Calculated properties

DFT (PBEsol) gives InPu (110) (space group #123) (11.0 Å slab) a density of states within about 0.2 eV of the Fermi level of 3.255 states/eV per atom, a spin polarisation near the Fermi level of 82.37 % and a largest spin moment on one atom of 5.221 μB.
r2SCAN+rVV10 predicts that a sheet of TeP2O6F2 (space group P-3) (1 layer) (remark: doubtful: it includes the strain energy of another functional's geometry) has a formation energy of -2.11 eV per atom.
DFT (PBEsol) gives ZnY₃Mg₃Si₂ (space group #189) a lattice constant a of 7.110 Å, a lattice constant c of 4.311 Å, a density of 4.057 g/cm³, a mean distance to the nearest neighbour of 2.827 Å and a mean distance from Y to its 15 nearest neighbours of 3.320 Å.
HISS gives the (11-20) surface of TlCdInBr6 (space group P312) (10.5 Å film) a computed band gap of 4.37 eV.
PET-OMat-S (machine-learned potential) predicts that Sn₄AuNi₂ (101̄1) (space group #166) (10.9 Å slab) has a surface energy of 0.68 J/m².
HSE06 hybrid DFT gives TlK₂Cl₃ (001) (space group #71) (6.7 Å slab) an electron affinity of 1.10 eV.
SevenNet-0 (machine-learned potential) gives a neutral Rh-on-Sn antisite in CrRh2Sn (space group I4/mmm) (32-atom cell, from the pure elements) a formation energy of 1.30 eV.
HSE06 hybrid DFT gives Zn₈Ag₂Ir (001) (space group #71) (11.3 Å slab) (remark: doubtful) a density of states within about 0.2 eV of the Fermi level of 0.273 states/eV per atom.
DFT-LDA predicts that zinc at the mercury position (Zn_Hg) (2-fold site) in Hg₃PI₃ (space group #6) (1 out of 12) has a computed widest gap near the Fermi level of 0.968 eV and a computed gap between filled and empty levels of 0.968 eV.
DFT (PBEsol) gives WPt8 (space group I4/mmm) (remark: without LO-TO splitting) a highest zone-center phonon frequency of 185 cm⁻¹.
rev-vdW-DF2 gives a 2D sheet of NbTeI₃ (space group #13) (1 monolayer) an ionization potential of 5.34 eV.
PET-OMat-S (machine-learned potential) predicts that In₃AlPAsSb₂ (space group #38) has a volume of 30.5 Å³ per atom.
DFT (PBEsol) gives the (11-20) surface of AgSnBi (space group R-3m) (6.7 Å film) a surface energy of 0.49 J/m².
HSE06 hybrid DFT gives a neutral vacant barium site (Vac_Ba) (next to 3 I, 1 Pd and 2 Se) in PdBa₄SeI₂ (space group #10) (supercell size: 32 atoms) a density of states within about 0.4 eV of the Fermi level of 0.480 states/eV per atom.
HSE06 hybrid DFT predicts that CuNiCo (space group #99) has a net magnetic moment of 0.83 μB per atom.
revM11 predicts that a neutral vacant carbon site (Vac_C) in NiCdC₂O₆ (space group #148) (supercell size: 40 atoms) (remark: doubtful: the run may have ended in a false, metastable or unconverged electronic or spin state) has a computed widest gap near the Fermi level of 4.642 eV, a computed gap between filled and empty levels of 4.642 eV, a net spin moment of the cell of 8 μB and a largest spin moment on one atom of 1.770 μB.
HSE06 hybrid DFT predicts that Ba₂KSbO (space group #12) has a volume of 30.7 Å³ per atom.
DFT (PBEsol) gives bromine at the tellurium position (Br_Te) (site 3 of 3) in La₆GeTe₅ (space group #12) (1 out of 15) a substitution energy of 0.21 eV.
r2SCAN meta-GGA predicts that a neutral vacant lanthanum site (Vac_La) in Sn₄Pt₃La₂Mg (space group #115) (supercell size: 30 atoms) has a mean outward shift of the defect site's first shell of neighbours of -0.009 Å and a largest shift of a host atom of 0.117 Å.
DFT (PBEsol) predicts that Zn₂HfSc (110) (space group #123) (4.6 Å slab) has a density of states within about 0.2 eV of the Fermi level of 1.342 states/eV per atom.
HISS+SOC predicts that AgCsTeS₃ (space group #14) has a computed band gap of 2.98 eV. As measured, AgCsTeS3 (β-KAgTeS3 type) has a band gap of 2.4 eV.
DFT (PBEsol) gives Ca₉Te₂SeC₉ (space group #189) an onset of strong absorption (10 per μm) of 1.911 eV, a reflectance at 589 nm of 32.29 %, a refractive index at 589 nm of 3.286, an extinction coefficient at 589 nm of 1.020, a refractive index at 193 nm of 1.927 and an extinction coefficient at 193 nm of 1.650.
optB88-vdW predicts that S substituting for P (site 3 of 3) in B5P3AsSb (space group R3m) (1 in 12) (remark: doubtful: it includes the strain energy of another functional's geometry) has a substitution energy of 1.22 eV.
optB88-vdW gives Nb₃S₄ (space group #176) a density of states within about 0.4 eV of the Fermi level of 0.449 states/eV per atom.
DFT (PBEsol) predicts that Mn5Si3 (space group P63/mcm) has a density of states within about 0.4 eV of the Fermi level of 1.165 states/eV per atom.
HSE06 hybrid DFT predicts that ZrKSe₂F (010) (space group #11) (5.7 Å slab) has an electron affinity of 3.68 eV.
HSE06 hybrid DFT gives a neutral gold-on-arsenic antisite (Au_As) in Au₄SrAs₂ (space group #136) (vs. pure elements, 28 atoms/cell) (remark: doubtful: it includes the strain energy of another functional's geometry) a formation energy of 0.19 eV.
r2SCAN+rVV10 gives ZnCa (110) (space group #221) (10.2 Å slab) a work function of 3.17 eV.
HLE17 predicts that CuPd₂Zr (100) (space group #59) (9.1 Å slab) has a density of states within about 0.2 eV of the Fermi level of 0.539 states/eV per atom.
OFR2 predicts that silicon at the oxygen position (Si_O) (site 1 of 2) in VTa₂O₆ (space group #136) (1 out of 24) (remark: not the ground state; doubtful: it includes the strain energy of another functional's geometry) has a substitution energy of 8.10 eV.
r2SCAN meta-GGA predicts that a neutral Sn-on-In antisite in Ni3InSnS2 (space group R-3m) (28-atom cell) has a density of states within about 0.4 eV of the Fermi level of 0.455 states/eV per atom.
DFT (PBEsol) gives nickel at the ruthenium position (Ni_Ru) in WC-type ruthenium monoboride (1 out of 18) a density of states within about 0.4 eV of the Fermi level of 0.351 states/eV per atom.